tetragonal MgAg2Cu (I-4m2, no. 119), (1 0 0) facet, 9.8 Å thin film / DFT-LDA (remark: doubtful: it includes the strain energy of another functional's geometry) / surface energy 1.3 J m-2
InGa2AlSb4 (P-4m2), neutral Al-on-Sb antisite (next to 2 Ga and 2 In), 32-atom cell, from the pure elements / PBEsol+D3(BJ) (remark: doubtful: it includes the strain energy of another functional's geometry) / ΔEf 1.7 eV
rhombohedral Sc4Au2CuGa (R-3m, no. 166), Zn incorporated on the Ga sublattice (Zn_{Ga}), on 1 of 4 sublattice sites / r2SCAN meta-GGA / density of states N(E) averaged over approximately EF ± 0.4 eV 0.671 states/eV per atom
tetragonal Y3Ru2Au (P4/mmm, no. 123), (1 1 0) facet, 7.2 Å thin film / r2SCAN meta-GGA / workfunction 3.7 eV
trigonal CsScHgF6 (P312, no. 149) / DD-r2SCANH / computed max. energy gap near EF 8.901 eV / computed occupied-unoccupied gap 8.901 eV
NiAs-type AlAs (P63/mmc) / MVS / density of states N(E) averaged over approximately EF ± 0.4 eV 0.157 states/eV per atom
hexagonal CaCuAs (P-6m2, no. 187) / r2SCAN meta-GGA / computed band gap 0.0 eV
orthorhombic RbNa2Bi (Pmmn, no. 59), (1 0 0) facet, 10.9 Å thin film / r2SCAN+rVV10 / VBM depth below vacuum 3.3 eV
orthorhombic NbNi2 (Cmcm, no. 63) / DFT-LDA (remark: doubtful: it includes the strain energy of another functional's geometry) / E_f -0.3 eV/atom
monoclinic PtRh2CoAl4 (C2/m, no. 12) / r2SCAN meta-GGA (remark: doubtful: the cells may differ in a second way, such as a distortion that only some of them made, so their differences needn't come from the stated change) / density of states N(E) averaged over approximately EF ± 0.4 eV 0.326 states/eV per atom
orthorhombic Sr3Ag9Zn2 (Immm, no. 71), Ca incorporated on the Sr sublattice (Ca_{Sr}) (16-fold site), 16.7% Ca-doped / r2SCAN+SOC / density of states N(E) averaged over approximately EF ± 0.4 eV 0.363 states/eV per atom
monoclinic ordered Sn0.8Ge0.2Te (C2/m, no. 12), neutral Sn-on-Te antisite (Sn_{Te}) (site 2 of 3), 30 atoms/cell / HSE06 hybrid DFT / computed occupied-unoccupied gap 0.000 eV
tetragonal Y5Zn2Bi (I4/mcm, no. 140), neutral Y vacancy (V_{Y}) (12-fold site), 32 atoms/cell / BEEF-vdW / density of states N(E) averaged over approximately EF ± 0.4 eV 0.997 states/eV per atom
CoNi2, thin (001)-oriented layer, approx. thickness 10 Å, Ru instead of the outermost Ni / HSE06 hybrid DFT / computed band gap 0.0 eV
hexagonal Ag3InGa3 (P6_3/mmc, no. 194), (0001) facet, 11.9 Å thin film / r2SCAN meta-GGA / surface energy 0.5 J m-2
cubic Mn2Rh6B (Fm-3m, no. 225), (1 1 1) facet, 13.4 Å thin film / DFT (PBEsol) / density of states N(E) averaged over approximately EF ± 0.2 eV 1.285 states/eV per atom / near-EF spin polarization 36.90 % / maximum atom-resolved spin moment 3.900 μB
CsK2Br3 (Immm), neutral Br vacancy (site 2 of 2), 30-atom cell / DFT (PBEsol) (remark: doubtful: the moment doesn't fit the electron count, so bands are partly filled on this k-mesh) / net spin magnetization integrated over the cell 0.750 μB / maximum atom-resolved spin moment 0.006 μB
Ba2In3Bi2, thin (100)-oriented layer, around 12 Å in thickness, indices relative to the ordered structure's axes, outermost Bi exchanged for Pb / WC / workfunction 3.0 eV
rhombohedral BaNiCu2 (R3m, no. 160), (11-20) facet, 4.2 Å thin film / HSE06 hybrid DFT (remark: doubtful: it includes the strain energy of another functional's geometry) / surface energy 0.8 J m-2
rhombohedral ordered Cs0.25Rb0.75ScS2 (R3m, no. 160) / HSE06 hybrid DFT / CsScS2–RbScS2 mixing energy (R3m endmembers as reference) 3.695 meV/atom
monoclinic Hf4NbC2N3 (Cm, no. 8), neutral Hf vacancy (V_{Hf}) (site 2 of 4), 30 atoms/cell / DFT (PBEsol) / density of states N(E) averaged over approximately EF ± 0.4 eV 0.236 states/eV per atom
tetragonal LaPdMnGe2 (I-4m2, no. 119), neutral interstitial Pd (Pd_{i}), 25 atoms/cell / DFT (PBEsol) / max. displacement of host atoms 0.415 angstrom
monoclinic W2MoN3 (C2, no. 5), neutral W-on-Mo antisite (W_{Mo}), 36 atoms per supercell, pure elements as reference / HSE06 hybrid DFT (remark: doubtful: it includes the strain energy of another functional's geometry) / ΔEf 0.5 eV
Hf2TiS6, neutral S-on-Hf antisite (S_{Hf}) in a sheet, 36 atoms/cell / r2SCAN+D3(BJ) (remark: doubtful) / VBM depth below vacuum 6.6 eV